Calculated properties

Q: What does DFT-PBEsol give for P at the O position in monoclinic HfO2 (threefold O site, charge +1, P relaxed off the site, like an interstitial beside a vacancy)?
A: The minimum phosphorus–oxygen separation within the combined coordination environment of P and its starting site is 1.79 Å, the stretching constant k(P–O) for the nearest O among atoms neighboring P or its starting site is 9.6 eV/Å², the length of each of the 2 shortest P–Hf contacts, counting neighbors of P and of its unrelaxed position is 2.47 Å, the P–Hf stretching force constant for the 2 nearest Hf atoms among the neighbors of P and of its initial site is 9.6 eV/Å², the d(P–Hf) for the 3rd closest Hf neighboring P or its starting site is 2.53 Å and the radial force constant for the 3rd shortest P–Hf contact (counting Hf atoms neighbouring P or its unrelaxed site) is 6.9 eV/Å².

Task: estimate the harmonic transition-state theory on optB88-vdW//rev-vdW-DF2 result for the reaction AlH3(N(CH3)3)* → AlH3* + N(CH3)3* on Al/Ni-terminated NiAl(110) precovered with 3.0 (EtCp) per nm² (1.64 nm² cell) (remark: the same calculation in rev-vdW-DF2 missed its lab check on clean surfaces' barriers; the layer rearranges into a higher form than its reference, and a lower one may exist; only an estimate, as no saddle converged; may be too fast, as any rise to the separated fragments isn't counted).
Answer: log₁₀ of the forward rate constant k_f (s⁻¹) at 200 °C 4.1, log₁₀ of the forward rate constant k_f (s⁻¹) at 300 °C 5.4 and log₁₀ of the forward rate constant k_f (s⁻¹) at 400 °C 6.4